Formula & Symmetry & Case & Functional & Remark & Result \\
\hline
AlN & - & $\mathrm{Sc_{Al}}$-$\mathrm{N_{i}}$ complex, charge +1, spin 1, about Cs symmetry, nucleus: Al with 4 N at 1.86 to 1.90 Å, 4.34 Å from the atom with the most spin, mean of 2 alike & DD-PBE0 on HSE06 geometries & - & quadrupole coupling eQVzz/h of ²⁷Al -3.13 MHz; net spin on the atom (in its Voronoi cell) 0.003 electrons \\
amorphous In-Zn oxide (In:Zn = 5:1) & - & In atom (bonded to 6 O at 2.16 to 2.39 Å), defect-free, quenched sample 4 & r2SCAN with semicore states & such values missed their lab check, which had only other elements; a learned potential made the glass & quadrupole coupling C_Q of ¹¹⁵In 171 MHz \\
amorphous In-Ga-Zn oxide (In:Ga:Zn = 1:4:1) & - & O atom (neighbours Ga at 1.85 Å (which has 4 O), Ga at 1.92 Å (4 O), Ga at 2.06 Å (4 O); 2.32 Å from the defect) at an O vacancy holding one H (charge +1; as H on metal; the missing O was bonded to 3 Ga and 1 Zn; nearest metals Ga at 1.8 Å, Ga at 2.0 Å, Ga at 2.4 Å, Zn at 2.6 Å and Ga at 3.6 Å) & r2SCAN ΔSCF & not checked against measurements; a learned potential made the glass; without the cell's charged background, about 0.2 eV higher per unit of positive charge & core-level O 1s binding-energy shift (relative to its element's mean in the defect-free film) 0.67 eV \\
Ti(NMe2)4 adsorbed on fluorinated rutile TiO2(110), with 5.2 terminal F and 5.2 bridging F per nm² & - & coverage 0.87 per nm², intact & r2SCAN+rVV10 & the gap nearly closes, so it's sensitive to the cell and method; the surface is metastable, as it has a lower form; at best metastable, as a reacted form is lower in r2SCAN+rVV10 & net Bader charge on the adsorbate 0.97 e; vacuum level shift on adsorption -2.60 eV; magnitude of the adsorbate's Hirshfeld spin moment 0.99 μB \\
an extra Ni atom in borosilicate glass with four B to 15 Si & - & charge 0, mean over cells' lowest sites & r²SCAN & this method missed its lab check; the glass is a bond-switching model & distance from Ni to its nearest atom 1.85 Å \\
bare Rh(111) & - & C atom (bonded to 3 C and Ru) of intact adsorbed Ru(EtCp)2, coverage 1.01 per nm² & r2SCAN ΔSCF on r2SCAN+rVV10 geometries & its lab check passed, but had no case like this; partly dissociated, with a bond stretched by over 18%; a charge-transfer final state, so the main line may lie higher & core-level C 1s binding energy (from the Fermi level, calibrated to one measured line) 284.70 eV \\
diamond (C) & - & $\mathrm{Au_{C}}$, spin magnetic moments of 2 and 1 μB in charge states -1 and -2, respectively & r²SCAN & such energies were too low in their lab check & vertical emission energy if radiative (electron capture at charge -1) 0.11 eV; vertical photoionization energy (electron release from charge -2) 0.38 eV; vertical emission energy if radiative (hole capture at charge -2) 3.97 eV; vertical photoionization energy (hole release from charge -1) 4.25 eV \\
W diffusion along the Σ7 (21-30)[0001] symmetric tilt grain boundary in hcp Ru & - & - & GGA-PBEsol & the same calculation in r2SCAN missed its lab check & energy of the substitutional W above the most stable state of W there 0.00 eV; energy of the pair of substitutional W and a vacancy on Ru sites above the most stable state of W there 1.31 eV; energy of the W interstitial or interstitialcy above the most stable state of W there 1.56 eV \\
Sb-substituted cubic SrTiO$_{3}$ (Pm-3m) ([Sb] = 1.0×10²¹ cm⁻³, 6.25% of Ti sites) & - & periodic array of neutral dopants, at the undoped r2SCAN lattice, site symmetry m-3m & r²SCAN & not checked against measurements; forms that distort the whole host were lower & mean nearest-neighbor distance of Sb 1.953 Å; displacement of Sb from the lattice site 0.00 Å; mean nearest-neighbor distance of the replaced atom in the undoped host 1.953 Å \\
Mo(110)/amorphous Al$_{2}$O$_{3}$/Mo(110) with an excess of 6.2 O atoms nm⁻² & - & Mo atom (bonded to 2 O at 2.02 to 2.19 Å and 7 Mo at 2.55 to 3.16 Å; bonded to the added O; in the electrode's outer plane) at interstitial O (1.1 Å outside the electrode's outer plane) in a stack & r2SCAN ΔSCF & atoms' shifts narrowly missed their lab check; one small model of the interface; the stack has a lower, rebuilt form & core-level Mo 3d binding-energy shift (relative to the same atom without the defect) 0.16 eV \\
amorphous Si3N4 with 4.3 F and 4.3 NH per nm² & - & Cl atom (bonded to Al; accepting an H bond from N) of intact adsorbed AlMe2Cl, coverage 0.86 per nm² & PBEsol ΔSCF on r2SCAN+rVV10 geometries & not checked against measurements; one small patch, and a learned potential made the glass; the surface is metastable, as it has a lower form & core-level Cl 2p3/2 binding-energy shift (relative to Cl bonded to Al in gaseous AlMe2Cl) -2.07 eV \\
Ni$_{3}$Si & Pm$\bar{3}$m, No. 221 & vacancy-mediated migration of indium, In substituting for Ni together with an Ni vacancy as the initial state, whose lowest-energy solute-vacancy complex places In on an Si site & PBEsol on r2SCAN geometries & not checked against measurements; an upper bound; activation energies built on it missed their lab check & migration barrier (in all three dimensions) 1.31 eV; top of the highest hop in which the guest moves (above the lowest guest-vacancy pair) 0.43 eV \\